First-principles data

crystal, system, theory, remark, "infrared intensity (per cell, field normal to the surface) [km/mol]"
α-cristobalite SiO2(101) with 4.9 single silanols per nm², "band of the Si-O stretch of OH bonded to Hf and Si (mixed with the torsion of OH bonded to Si; 2 modes per cell) at the reacting site before the step Hf-O-H* + GaMe3 → Hf-O-GaMe2* + CH4 (earlier: HfCl4 binds at O-H and loses Cl as HCl, then H2O replaces the grafted group's Cl with OH, releasing HCl (three times)), 1.6 nm² cell", rev-vdW-DF2, not checked against measurements, 29